First-principles data

At the DFT-r2SCAN level, LiNbRhAl (F$\bar{4}$3m, cubic) shows a total magnetic moment per atom of 0.00 μB per atom.
According to DFT-r2SCAN, Sr$_3$Cu$_2$(CN$_2$)N$_2$ (P$\bar{4}$m2, tetragonal) has a total magnetic moment per atom of 0.00 μB per atom.